Relaxed structures from a DFT study of the reaction BCl2* → BCl* + Cl* (decomposition of an adsorbed fragment; the group's Cl moves to a surface Si atom that is two bonds from its site, and its B atom bonds to a surface Ge atom that is two bonds from its site) at the two atoms of one dimer (Si-BCl2 and Si-Cl) on otherwise clean Si0.5Ge0.5(001)-2×1, strained to the lattice of Si (−2.0%)

They can include metastable forms and reference structures, such as a clean host or a free molecule. Learned potentials proposed many of the starting structures, and made any amorphous part.

A slab (BCl3Ge55H34Si57), relaxed in r2SCAN+rVV10 with the first 64 atoms held:
150
Lattice="15.3748 0 0 0 15.3748 0 0 0 25" pbc="T T F"
H 1.922 0.803 6.033
H 5.766 0.766 6
H 9.609 0.803 6.033
H 13.453 0.766 6
H 1.922 3.04 6.033
H 9.609 3.04 6.033
H 5.766 3.078 6
H 13.453 3.078 6
H 1.922 4.647 6.033
H 5.766 4.647 6.033
H 9.609 4.61 6
H 13.453 4.61 6
H 1.922 6.884 6.033
H 5.766 6.884 6.033
H 9.609 6.921 6
H 13.453 6.921 6
H 1.922 8.453 6
H 5.766 8.453 6
H 9.609 8.453 6
H 13.453 8.491 6.033
H 13.453 10.728 6.033
H 1.922 10.765 6
H 5.766 10.765 6
H 9.609 10.765 6
H 1.922 12.335 6.033
H 5.766 12.335 6.033
H 9.609 12.297 6
H 13.453 12.335 6.033
H 1.922 14.571 6.033
H 5.766 14.571 6.033
H 9.609 14.609 6
H 13.453 14.571 6.033
Si 1.922 1.922 7.018
Ge 5.766 1.922 7.018
Si 9.609 1.922 7.018
Ge 13.453 1.922 7.018
Si 1.922 5.766 7.018
Si 5.766 5.766 7.018
Ge 9.609 5.766 7.018
Ge 13.453 5.766 7.018
Ge 1.922 9.609 7.018
Ge 5.766 9.609 7.018
Ge 9.609 9.609 7.018
Si 13.453 9.609 7.018
Si 1.922 13.453 7.018
Si 5.766 13.453 7.018
Ge 9.609 13.453 7.018
Si 13.453 13.453 7.018
Si 0 1.922 8.424
Ge 3.844 1.922 8.424
Si 7.687 1.922 8.424
Ge 11.531 1.922 8.424
Ge 0 5.766 8.424
Si 3.844 5.766 8.424
Ge 7.687 5.766 8.424
Ge 11.531 5.766 8.424
Ge 0 9.609 8.424
Si 3.844 9.609 8.424
Si 7.687 9.609 8.424
Si 11.531 9.609 8.424
Ge 0 13.453 8.424
Ge 3.844 13.453 8.424
Si 7.687 13.453 8.424
Si 11.531 13.453 8.424
Si 7.677 0.005 9.8
Si 15.318 0.028 9.812
Ge 7.657 3.817 9.825
Si 11.6 3.829 9.819
Ge 15.326 3.809 9.839
Si 3.872 3.86 9.773
Ge 3.828 7.695 9.81
Ge 7.671 7.714 9.846
Ge 11.561 7.73 9.827
Si 15.367 7.691 9.81
Ge 3.881 11.498 9.842
Si 7.698 11.525 9.784
Si 11.539 11.524 9.795
Si 15.357 11.534 9.822
Ge 3.839 0.005 9.885
Ge 11.536 15.352 9.875
Ge 1.968 3.806 11.141
Ge 9.652 3.754 11.136
Si 1.879 7.713 11.143
Si 1.903 11.507 11.12
Si 9.605 11.503 11.13
Si 1.845 0.023 11.15
Si 9.55 0 11.197
Si 9.625 7.753 11.154
Ge 5.808 0.007 11.335
Si 13.469 0.006 11.301
Ge 5.717 3.829 11.286
Si 13.44 3.804 11.299
Ge 5.731 7.721 11.324
Ge 13.502 7.726 11.287
Ge 5.84 11.507 11.315
Ge 13.452 11.556 11.287
Ge 9.789 5.777 12.396
Si 1.908 1.891 12.525
Ge 1.95 5.78 12.527
Si 1.906 9.624 12.471
Si 9.569 9.613 12.541
Ge 1.902 13.441 12.499
Si 9.615 13.421 12.46
Si 9.567 1.892 12.604
Si 13.407 1.91 12.701
Ge 13.569 5.747 12.709
Ge 5.714 5.765 12.74
Si 13.498 9.633 12.731
Si 13.472 13.491 12.726
Ge 5.715 1.944 12.839
Ge 5.772 13.44 12.807
Ge 5.77 9.603 12.868
Ge 7.875 5.786 13.798
Ge 0.018 1.854 14.036
Ge 11.562 5.761 14.034
Si 0.102 9.538 14.005
Ge 11.466 9.606 13.997
Si 3.671 9.701 14.041
Si 7.844 13.431 14.017
Ge 11.435 13.546 14.01
Ge 11.428 1.873 14.077
Si 3.668 2.002 14.087
Si 0.124 5.911 14.102
Si 3.736 13.272 14.089
Si 0.037 13.568 14.072
Ge 3.775 5.63 14.225
Si 7.821 9.544 14.164
Ge 7.733 2.082 14.273
Si 0.94 3.876 14.83
Si 2.804 7.691 14.816
Si 0.941 11.563 14.78
Si 8.773 0.028 14.916
Ge 2.849 15.309 14.888
Si 10.894 7.668 15.238
Si 10.96 3.868 15.289
Si 8.523 7.569 15.336
Si 8.449 11.532 15.286
Ge 10.883 11.561 15.298
Ge 8.558 4.091 15.55
Si 0.577 7.755 15.522
Ge 3.213 11.481 15.672
Ge 0.468 15.368 15.691
Ge 11.053 15.362 15.681
Ge 3.189 3.744 15.755
B 7.669 5.911 16.114
H 11.577 3.87 16.646
Cl 6.013 5.925 16.742
H 11.44 11.553 16.726
Cl 11.694 7.71 17.153
Cl 7.653 11.621 17.204

A slab (BCl3Ge55H32Si57), relaxed in r2SCAN+rVV10 with the first 64 atoms held:
148
Lattice="15.3748 0 0 0 15.3748 0 0 0 25" pbc="T T F"
H 1.922 0.803 6.033
H 5.766 0.766 6
H 9.609 0.803 6.033
H 13.453 0.766 6
H 1.922 3.04 6.033
H 9.609 3.04 6.033
H 5.766 3.078 6
H 13.453 3.078 6
H 1.922 4.647 6.033
H 5.766 4.647 6.033
H 9.609 4.61 6
H 13.453 4.61 6
H 1.922 6.884 6.033
H 5.766 6.884 6.033
H 9.609 6.921 6
H 13.453 6.921 6
H 1.922 8.453 6
H 5.766 8.453 6
H 9.609 8.453 6
H 13.453 8.491 6.033
H 13.453 10.728 6.033
H 1.922 10.765 6
H 5.766 10.765 6
H 9.609 10.765 6
H 1.922 12.335 6.033
H 5.766 12.335 6.033
H 9.609 12.297 6
H 13.453 12.335 6.033
H 1.922 14.571 6.033
H 5.766 14.571 6.033
H 9.609 14.609 6
H 13.453 14.571 6.033
Si 1.922 1.922 7.018
Ge 5.766 1.922 7.018
Si 9.609 1.922 7.018
Ge 13.453 1.922 7.018
Si 1.922 5.766 7.018
Si 5.766 5.766 7.018
Ge 9.609 5.766 7.018
Ge 13.453 5.766 7.018
Ge 1.922 9.609 7.018
Ge 5.766 9.609 7.018
Ge 9.609 9.609 7.018
Si 13.453 9.609 7.018
Si 1.922 13.453 7.018
Si 5.766 13.453 7.018
Ge 9.609 13.453 7.018
Si 13.453 13.453 7.018
Si 0 1.922 8.424
Ge 3.844 1.922 8.424
Si 7.687 1.922 8.424
Ge 11.531 1.922 8.424
Ge 0 5.766 8.424
Si 3.844 5.766 8.424
Ge 7.687 5.766 8.424
Ge 11.531 5.766 8.424
Ge 0 9.609 8.424
Si 3.844 9.609 8.424
Si 7.687 9.609 8.424
Si 11.531 9.609 8.424
Ge 0 13.453 8.424
Ge 3.844 13.453 8.424
Si 7.687 13.453 8.424
Si 11.531 13.453 8.424
Si 7.679 0.004 9.8
Si 15.319 0.028 9.81
Ge 7.66 3.817 9.828
Si 11.6 3.829 9.821
Ge 15.327 3.809 9.838
Si 3.874 3.86 9.774
Ge 3.825 7.695 9.807
Ge 7.668 7.715 9.844
Ge 11.558 7.731 9.828
Si 15.367 7.69 9.808
Ge 3.881 11.498 9.843
Si 7.699 11.525 9.786
Si 11.539 11.524 9.795
Si 15.357 11.534 9.822
Ge 3.839 0.005 9.883
Ge 11.534 15.351 9.877
Si 1.847 0.024 11.149
Ge 1.969 3.807 11.141
Ge 9.655 3.752 11.143
Si 1.878 7.713 11.142
Si 1.903 11.508 11.12
Si 9.607 11.501 11.134
Si 9.621 7.754 11.154
Si 9.548 15.373 11.203
Ge 5.807 0.009 11.332
Si 13.47 0.006 11.297
Ge 5.718 3.83 11.288
Si 13.441 3.805 11.298
Ge 5.725 7.722 11.319
Ge 13.502 7.724 11.285
Ge 5.84 11.507 11.317
Ge 13.452 11.554 11.285
Ge 9.788 5.777 12.4
Si 1.91 1.892 12.524
Ge 1.95 5.781 12.527
Si 1.904 9.624 12.469
Si 9.563 9.614 12.546
Ge 1.902 13.442 12.498
Si 9.609 13.415 12.469
Si 9.567 1.891 12.613
Si 13.415 1.909 12.697
Ge 13.571 5.746 12.709
Ge 5.711 5.769 12.738
Si 13.5 9.631 12.728
Si 13.477 13.492 12.722
Ge 5.717 1.942 12.841
Ge 5.769 13.444 12.806
Ge 5.767 9.6 12.867
Ge 7.868 5.801 13.796
Ge 0.022 1.853 14.036
Ge 11.569 5.761 14.04
Si 0.102 9.536 14.005
Ge 11.473 9.598 13.995
Si 3.669 9.701 14.041
Si 7.835 13.432 14.022
Ge 11.447 13.552 14.01
Ge 11.442 1.866 14.076
Si 3.668 2.002 14.087
Si 0.125 5.911 14.103
Si 3.735 13.272 14.089
Si 0.038 13.568 14.071
Ge 3.774 5.631 14.226
Si 7.814 9.54 14.165
Ge 7.731 2.081 14.282
Si 0.939 3.876 14.832
Si 2.799 7.691 14.815
Si 0.938 11.561 14.78
Si 8.771 0.026 14.912
Ge 2.849 15.309 14.889
Si 10.894 7.667 15.242
Si 10.957 3.863 15.268
Si 8.524 7.573 15.342
Si 8.436 11.53 15.284
Ge 10.881 11.559 15.296
Ge 8.57 4.095 15.544
Si 0.573 7.754 15.525
Ge 3.211 11.481 15.671
Ge 0.467 15.367 15.691
Ge 11.052 15.362 15.678
Ge 3.189 3.744 15.754
B 7.669 5.907 16.105
Cl 6.016 5.918 16.743
Cl 11.694 7.717 17.156
Cl 7.627 11.615 17.196

A slab (BCl3Ge55H32Si57), relaxed in r2SCAN+rVV10 with the first 64 atoms held:
148
Lattice="15.3748 0 0 0 15.3748 0 0 0 25" pbc="T T F"
H 1.922 0.803 6.033
H 5.766 0.766 6
H 9.609 0.803 6.033
H 13.453 0.766 6
H 1.922 3.04 6.033
H 9.609 3.04 6.033
H 5.766 3.078 6
H 13.453 3.078 6
H 1.922 4.647 6.033
H 5.766 4.647 6.033
H 9.609 4.61 6
H 13.453 4.61 6
H 1.922 6.884 6.033
H 5.766 6.884 6.033
H 9.609 6.921 6
H 13.453 6.921 6
H 1.922 8.453 6
H 5.766 8.453 6
H 9.609 8.453 6
H 13.453 8.491 6.033
H 13.453 10.728 6.033
H 1.922 10.765 6
H 5.766 10.765 6
H 9.609 10.765 6
H 1.922 12.335 6.033
H 5.766 12.335 6.033
H 9.609 12.297 6
H 13.453 12.335 6.033
H 1.922 14.571 6.033
H 5.766 14.571 6.033
H 9.609 14.609 6
H 13.453 14.571 6.033
Si 1.922 1.922 7.018
Ge 5.766 1.922 7.018
Si 9.609 1.922 7.018
Ge 13.453 1.922 7.018
Si 1.922 5.766 7.018
Si 5.766 5.766 7.018
Ge 9.609 5.766 7.018
Ge 13.453 5.766 7.018
Ge 1.922 9.609 7.018
Ge 5.766 9.609 7.018
Ge 9.609 9.609 7.018
Si 13.453 9.609 7.018
Si 1.922 13.453 7.018
Si 5.766 13.453 7.018
Ge 9.609 13.453 7.018
Si 13.453 13.453 7.018
Si 0 1.922 8.424
Ge 3.844 1.922 8.424
Si 7.687 1.922 8.424
Ge 11.531 1.922 8.424
Ge 0 5.766 8.424
Si 3.844 5.766 8.424
Ge 7.687 5.766 8.424
Ge 11.531 5.766 8.424
Ge 0 9.609 8.424
Si 3.844 9.609 8.424
Si 7.687 9.609 8.424
Si 11.531 9.609 8.424
Ge 0 13.453 8.424
Ge 3.844 13.453 8.424
Si 7.687 13.453 8.424
Si 11.531 13.453 8.424
Si 15.315 0.028 9.815
Ge 7.656 3.817 9.837
Si 11.545 3.845 9.832
Ge 15.307 3.816 9.843
Si 3.887 3.878 9.81
Si 0.001 7.687 9.805
Ge 3.873 7.682 9.806
Ge 11.56 7.707 9.817
Ge 3.864 11.503 9.833
Si 7.695 11.531 9.764
Si 11.542 11.547 9.763
Si 15.361 11.534 9.823
Si 7.68 15.372 9.799
Ge 7.692 7.713 9.851
Ge 11.533 15.336 9.877
Ge 3.85 15.368 9.896
Si 1.91 7.732 11.106
Si 1.901 11.508 11.143
Si 9.615 11.574 11.074
Si 1.845 0.033 11.153
Ge 1.944 3.816 11.161
Ge 9.617 3.827 11.212
Si 9.649 7.72 11.166
Ge 13.444 11.589 11.248
Si 9.548 15.326 11.197
Ge 5.747 3.847 11.344
Si 13.397 3.788 11.276
Ge 5.764 7.672 11.346
Ge 13.504 7.717 11.266
Ge 5.823 11.535 11.269
Si 13.468 15.371 11.302
Ge 5.821 15.346 11.352
Si 9.742 9.669 12.382
Si 9.591 1.865 12.532
Ge 1.988 5.84 12.524
Si 2.004 9.596 12.489
Si 9.577 13.404 12.54
Ge 1.899 13.451 12.513
Si 1.917 1.896 12.555
Ge 9.553 5.829 12.592
Si 13.44 9.652 12.646
Si 13.409 1.912 12.689
Ge 13.42 5.727 12.68
Si 13.418 13.492 12.735
Ge 5.753 1.907 12.833
Ge 5.773 9.632 12.764
Ge 5.829 5.763 12.87
Ge 5.83 13.398 12.857
Si 7.921 9.613 13.771
Si 0.031 9.678 13.892
Si 0.011 5.709 14.021
Ge 11.496 9.786 13.988
Ge 0.004 1.811 14.063
Ge 11.447 1.812 14.064
Si 3.707 1.997 14.091
Ge 11.48 5.83 14.137
Si 3.753 9.704 14.079
Si 3.752 13.289 14.083
Ge 11.406 13.416 14.059
Si -0.001 13.561 14.064
Ge 7.816 1.948 14.162
Ge 3.783 5.673 14.18
Si 7.84 13.212 14.213
Ge 7.817 5.788 14.327
Si 0.886 7.708 14.696
Si 1.038 3.784 14.831
Si 1.01 11.607 14.759
Si 10.531 3.823 14.889
Ge 2.864 15.316 14.901
Si 8.757 15.254 14.906
Si 3.193 7.73 15.227
Si 10.877 7.856 15.216
Si 8.504 7.925 15.335
Si 8.705 11.283 15.337
Ge 3.272 3.779 15.737
Ge 3.246 11.5 15.669
Ge 11.151 11.549 15.695
Ge 0.473 15.329 15.699
Ge 11.04 15.31 15.674
Ge 8.304 3.803 15.826
B 7.738 9.673 16.047
Cl 6.056 9.702 16.639
Cl 11.712 7.884 17.123
Cl 3.323 7.755 17.295

A slab (BCl3Ge55H32Si57), relaxed in r2SCAN+rVV10 with the first 64 atoms held:
148
Lattice="15.3748 0 0 0 15.3748 0 0 0 25" pbc="T T F"
H 1.922 0.803 6.033
H 5.766 0.766 6
H 9.609 0.803 6.033
H 13.453 0.766 6
H 1.922 3.04 6.033
H 9.609 3.04 6.033
H 5.766 3.078 6
H 13.453 3.078 6
H 1.922 4.647 6.033
H 5.766 4.647 6.033
H 9.609 4.61 6
H 13.453 4.61 6
H 1.922 6.884 6.033
H 5.766 6.884 6.033
H 9.609 6.921 6
H 13.453 6.921 6
H 1.922 8.453 6
H 5.766 8.453 6
H 9.609 8.453 6
H 13.453 8.491 6.033
H 13.453 10.728 6.033
H 1.922 10.765 6
H 5.766 10.765 6
H 9.609 10.765 6
H 1.922 12.335 6.033
H 5.766 12.335 6.033
H 9.609 12.297 6
H 13.453 12.335 6.033
H 1.922 14.571 6.033
H 5.766 14.571 6.033
H 9.609 14.609 6
H 13.453 14.571 6.033
Si 1.922 1.922 7.018
Ge 5.766 1.922 7.018
Si 9.609 1.922 7.018
Ge 13.453 1.922 7.018
Si 1.922 5.766 7.018
Si 5.766 5.766 7.018
Ge 9.609 5.766 7.018
Ge 13.453 5.766 7.018
Ge 1.922 9.609 7.018
Ge 5.766 9.609 7.018
Ge 9.609 9.609 7.018
Si 13.453 9.609 7.018
Si 1.922 13.453 7.018
Si 5.766 13.453 7.018
Ge 9.609 13.453 7.018
Si 13.453 13.453 7.018
Si 0 1.922 8.424
Ge 3.844 1.922 8.424
Si 7.687 1.922 8.424
Ge 11.531 1.922 8.424
Ge 0 5.766 8.424
Si 3.844 5.766 8.424
Ge 7.687 5.766 8.424
Ge 11.531 5.766 8.424
Ge 0 9.609 8.424
Si 3.844 9.609 8.424
Si 7.687 9.609 8.424
Si 11.531 9.609 8.424
Ge 0 13.453 8.424
Ge 3.844 13.453 8.424
Si 7.687 13.453 8.424
Si 11.531 13.453 8.424
Si 15.328 0.028 9.809
Ge 7.666 3.819 9.842
Si 3.899 3.871 9.801
Si 11.574 3.852 9.85
Ge 3.828 7.681 9.818
Ge 7.675 7.713 9.848
Ge 11.557 7.708 9.827
Si 15.357 7.687 9.819
Ge 3.858 11.507 9.826
Si 7.685 11.531 9.758
Si 11.562 11.54 9.768
Si 15.367 11.537 9.812
Si 7.679 15.371 9.797
Ge 15.321 3.813 9.854
Ge 11.535 15.337 9.875
Ge 3.851 15.368 9.891
Si 9.615 11.555 11.046
Ge 1.975 3.816 11.147
Si 1.873 7.717 11.147
Si 1.899 11.514 11.124
Si 1.855 0.03 11.152
Ge 9.633 3.824 11.211
Si 9.627 7.691 11.158
Si 9.549 15.336 11.196
Si 13.475 0.012 11.284
Ge 5.754 3.85 11.347
Si 13.423 3.827 11.321
Ge 5.737 7.667 11.329
Ge 13.484 7.717 11.302
Ge 5.814 11.531 11.265
Ge 13.468 11.564 11.261
Ge 5.821 15.351 11.346
Si 9.688 9.651 12.357
Si 1.935 1.898 12.528
Si 9.618 1.865 12.534
Ge 1.911 5.789 12.543
Si 1.908 9.631 12.471
Ge 1.9 13.449 12.502
Si 9.581 13.38 12.503
Ge 9.576 5.818 12.594
Si 13.432 1.907 12.705
Si 13.499 9.65 12.724
Si 13.472 13.498 12.713
Ge 13.486 5.754 12.787
Ge 5.713 9.618 12.774
Ge 5.764 1.904 12.854
Ge 5.793 5.779 12.893
Ge 5.805 13.398 12.86
Si 7.866 9.615 13.769
Ge 11.455 9.803 13.937
Ge 11.446 1.842 14.044
Ge 0.048 1.884 14.035
Si 0.097 9.561 13.993
Si 3.667 9.716 14.049
Ge 11.445 13.429 13.983
Si 3.703 2.002 14.087
Ge 11.45 5.805 14.118
Si 0.088 5.936 14.133
Si 3.732 13.267 14.094
Si 0.025 13.603 14.067
Ge 7.836 1.997 14.168
Ge 3.75 5.645 14.224
Si 7.851 13.217 14.154
Ge 7.805 5.807 14.309
Si 2.789 7.707 14.825
Si 0.913 11.593 14.761
Si 0.948 3.91 14.853
Ge 2.861 15.317 14.888
Si 8.804 15.269 14.871
Si 10.844 7.848 15.256
Si 10.809 3.798 15.357
Si 8.484 7.935 15.367
Si 8.662 11.273 15.358
Si 0.564 7.792 15.533
Ge 0.477 0.018 15.692
Ge 3.169 11.492 15.676
Ge 11.098 11.552 15.738
Ge 11.052 15.29 15.701
Ge 3.208 3.751 15.759
Ge 8.376 3.832 15.835
B 7.677 9.662 16.069
Cl 6.001 9.677 16.663
Cl 11.911 3.765 17.124
Cl 11.681 7.95 17.147

A slab (BCl3Ge55H32Si57), relaxed in r2SCAN+rVV10 with the first 64 atoms held:
148
Lattice="15.3748 0 0 0 15.3748 0 0 0 25" pbc="T T F"
H 1.922 0.803 6.033
H 5.766 0.766 6
H 9.609 0.803 6.033
H 13.453 0.766 6
H 1.922 3.04 6.033
H 9.609 3.04 6.033
H 5.766 3.078 6
H 13.453 3.078 6
H 1.922 4.647 6.033
H 5.766 4.647 6.033
H 9.609 4.61 6
H 13.453 4.61 6
H 1.922 6.884 6.033
H 5.766 6.884 6.033
H 9.609 6.922 6
H 13.453 6.922 6
H 1.922 8.453 6
H 5.766 8.453 6
H 9.609 8.453 6
H 13.453 8.491 6.033
H 13.453 10.728 6.033
H 1.922 10.765 6
H 5.766 10.765 6
H 9.609 10.765 6
H 1.922 12.335 6.033
H 5.766 12.335 6.033
H 9.609 12.297 6
H 13.453 12.335 6.033
H 1.922 14.571 6.033
H 5.766 14.571 6.033
H 9.609 14.609 6
H 13.453 14.571 6.033
Si 1.922 1.922 7.018
Ge 5.766 1.922 7.018
Si 9.609 1.922 7.018
Ge 13.453 1.922 7.018
Si 1.922 5.766 7.018
Si 5.766 5.766 7.018
Ge 9.609 5.766 7.018
Ge 13.453 5.766 7.018
Ge 1.922 9.609 7.018
Ge 5.766 9.609 7.018
Ge 9.609 9.609 7.018
Si 13.453 9.609 7.018
Si 1.922 13.453 7.018
Si 5.766 13.453 7.018
Ge 9.609 13.453 7.018
Si 13.453 13.453 7.018
Si 0 1.922 8.424
Ge 3.844 1.922 8.424
Si 7.687 1.922 8.424
Ge 11.531 1.922 8.424
Ge 0 5.766 8.424
Si 3.844 5.766 8.424
Ge 7.687 5.766 8.424
Ge 11.531 5.766 8.424
Ge 0 9.609 8.424
Si 3.844 9.609 8.424
Si 7.687 9.609 8.424
Si 11.531 9.609 8.424
Ge 0 13.453 8.424
Ge 3.844 13.453 8.424
Si 7.687 13.453 8.424
Si 11.531 13.453 8.424
Si 7.674 0.005 9.796
Si 15.322 0.028 9.811
Ge 7.655 3.817 9.826
Si 11.601 3.83 9.818
Ge 15.326 3.81 9.84
Si 3.869 3.861 9.772
Ge 3.838 7.696 9.815
Ge 7.671 7.713 9.846
Ge 11.568 7.728 9.823
Si 15.373 7.691 9.809
Ge 3.882 11.498 9.844
Si 7.694 11.526 9.79
Si 11.528 11.525 9.8
Si 15.357 11.534 9.823
Ge 3.846 0.003 9.889
Ge 11.54 15.353 9.872
Si 1.848 0.025 11.15
Ge 1.967 3.808 11.144
Ge 9.653 3.757 11.133
Si 1.884 7.713 11.141
Si 9.633 7.746 11.144
Si 1.903 11.508 11.122
Si 9.597 11.507 11.148
Si 9.549 0.007 11.182
Ge 5.814 -0.001 11.347
Si 13.472 0.008 11.297
Ge 5.712 3.828 11.283
Si 13.438 3.805 11.3
Ge 5.738 7.728 11.337
Ge 13.507 7.724 11.284
Ge 5.836 11.507 11.326
Ge 13.445 11.556 11.281
Ge 9.784 5.776 12.399
Si 1.902 1.892 12.527
Ge 1.949 5.783 12.529
Si 1.905 9.623 12.47
Si 9.535 9.598 12.541
Ge 1.9 13.443 12.498
Si 9.576 13.443 12.471
Si 9.555 1.893 12.59
Si 13.406 1.909 12.699
Ge 13.572 5.749 12.71
Ge 5.71 5.761 12.74
Si 13.508 9.635 12.724
Si 13.48 13.489 12.72
Ge 5.707 1.944 12.837
Ge 5.79 13.433 12.832
Ge 5.788 9.609 12.891
Ge 7.866 5.779 13.801
Ge 0.013 1.853 14.04
Ge 11.565 5.771 14.036
Si 0.105 9.532 14.008
Ge 11.476 9.556 13.986
Si 3.673 9.7 14.039
Ge 11.447 13.624 14.01
Ge 11.417 1.852 14.057
Si 3.662 2 14.088
Si 0.125 5.912 14.105
Si 3.736 13.27 14.088
Si 7.847 13.355 14.079
Si 0.038 13.568 14.074
Ge 3.773 5.629 14.228
Si 7.835 9.621 14.207
Ge 7.727 2.077 14.259
Si 0.933 3.875 14.835
Si 2.8 7.692 14.814
Si 0.936 11.56 14.783
Si 8.722 0.002 14.91
Ge 10.516 11.574 14.887
Ge 2.846 15.306 14.889
Si 10.948 3.857 15.251
Si 8.487 7.582 15.324
Si 10.854 7.655 15.259
Si 0.573 7.752 15.532
Ge 8.544 4.084 15.558
Si 8.249 11.539 15.589
Ge 11.01 0.017 15.717
Ge 3.205 11.479 15.668
Ge 0.464 15.368 15.694
Ge 3.184 3.742 15.756
B 7.663 5.915 16.117
Cl 6.009 5.918 16.753
Cl 11.866 3.807 17.114
Cl 11.66 7.75 17.165

A slab (BCl3Ge55H32Si57), relaxed in r2SCAN+rVV10 with the first 64 atoms held:
148
Lattice="15.3748 0 0 0 15.3748 0 0 0 25" pbc="T T F"
H 1.922 0.803 6.033
H 5.766 0.766 6
H 9.609 0.803 6.033
H 13.453 0.766 6
H 1.922 3.04 6.033
H 9.609 3.04 6.033
H 5.766 3.078 6
H 13.453 3.078 6
H 1.922 4.647 6.033
H 5.766 4.647 6.033
H 9.609 4.61 6
H 13.453 4.61 6
H 1.922 6.884 6.033
H 5.766 6.884 6.033
H 9.609 6.922 6
H 13.453 6.922 6
H 1.922 8.453 6
H 5.766 8.453 6
H 9.609 8.453 6
H 13.453 8.491 6.033
H 13.453 10.728 6.033
H 1.922 10.765 6
H 5.766 10.765 6
H 9.609 10.765 6
H 1.922 12.335 6.033
H 5.766 12.335 6.033
H 9.609 12.297 6
H 13.453 12.335 6.033
H 1.922 14.571 6.033
H 5.766 14.571 6.033
H 9.609 14.609 6
H 13.453 14.571 6.033
Si 1.922 1.922 7.018
Ge 5.766 1.922 7.018
Si 9.609 1.922 7.018
Ge 13.453 1.922 7.018
Si 1.922 5.766 7.018
Si 5.766 5.766 7.018
Ge 9.609 5.766 7.018
Ge 13.453 5.766 7.018
Ge 1.922 9.609 7.018
Ge 5.766 9.609 7.018
Ge 9.609 9.609 7.018
Si 13.453 9.609 7.018
Si 1.922 13.453 7.018
Si 5.766 13.453 7.018
Ge 9.609 13.453 7.018
Si 13.453 13.453 7.018
Si 0 1.922 8.424
Ge 3.844 1.922 8.424
Si 7.687 1.922 8.424
Ge 11.531 1.922 8.424
Ge 0 5.766 8.424
Si 3.844 5.766 8.424
Ge 7.687 5.766 8.424
Ge 11.531 5.766 8.424
Ge 0 9.609 8.424
Si 3.844 9.609 8.424
Si 7.687 9.609 8.424
Si 11.531 9.609 8.424
Ge 0 13.453 8.424
Ge 3.844 13.453 8.424
Si 7.687 13.453 8.424
Si 11.531 13.453 8.424
Si 15.32 0.029 9.809
Ge 7.654 3.819 9.842
Ge 15.32 3.815 9.848
Si 3.892 3.872 9.796
Si 11.567 3.851 9.847
Si 0.002 7.683 9.809
Ge 3.841 7.68 9.815
Ge 11.57 7.709 9.825
Ge 3.86 11.509 9.823
Si 7.695 11.529 9.771
Si 11.561 11.543 9.771
Si 15.364 11.539 9.815
Si 7.669 15.373 9.795
Ge 7.677 7.711 9.851
Ge 11.535 15.338 9.873
Ge 3.84 15.369 9.886
Si 1.846 0.028 11.15
Ge 1.971 3.815 11.145
Si 1.888 7.716 11.142
Si 1.901 11.515 11.122
Si 9.628 11.56 11.074
Ge 9.62 3.821 11.208
Si 9.641 7.699 11.154
Si 9.542 15.34 11.182
Si 13.471 0.014 11.291
Si 13.421 3.822 11.308
Ge 5.738 3.853 11.344
Ge 5.741 7.665 11.338
Ge 13.511 7.702 11.282
Ge 5.813 11.529 11.266
Ge 13.462 11.571 11.27
Ge 5.806 15.355 11.342
Si 9.723 9.644 12.379
Si 1.918 1.897 12.524
Si 9.586 1.862 12.544
Ge 1.917 5.79 12.539
Si 1.932 9.629 12.464
Ge 1.88 13.448 12.502
Si 9.547 13.408 12.513
Ge 9.548 5.817 12.594
Si 13.425 1.922 12.69
Si 13.567 9.632 12.676
Si 13.462 13.505 12.715
Ge 5.719 1.911 12.825
Ge 13.509 5.747 12.758
Ge 5.725 9.618 12.756
Ge 5.767 13.405 12.835
Ge 5.784 5.772 12.881
Si 7.88 9.606 13.762
Ge 11.557 9.584 13.914
Ge 0.032 1.879 14.033
Si 0.13 9.552 13.985
Si 3.686 9.706 14.043
Ge 11.417 13.586 13.988
Ge 11.455 1.81 14.064
Si 3.68 1.995 14.086
Ge 11.49 5.803 14.122
Si 0.096 5.935 14.128
Si 3.712 13.264 14.091
Si 0.011 13.596 14.076
Ge 7.779 1.977 14.157
Ge 3.753 5.635 14.226
Si 7.787 13.275 14.161
Ge 7.792 5.782 14.316
Si 0.942 3.904 14.845
Si 2.801 7.7 14.82
Si 0.917 11.592 14.764
Si 10.525 3.813 14.893
Ge 2.842 15.309 14.887
Si 8.72 15.299 14.906
Ge 10.908 11.53 15.175
Si 10.849 7.78 15.263
Si 8.479 7.918 15.328
Si 8.492 11.308 15.331
Si 0.573 7.789 15.531
Ge 0.46 0.016 15.693
Ge 3.176 11.482 15.67
Ge 11.012 15.343 15.721
Ge 3.196 3.744 15.755
Ge 8.295 3.812 15.828
B 7.671 9.615 16.08
Cl 5.997 9.593 16.68
Cl 11.663 7.824 17.163
Cl 11.807 11.585 17.167
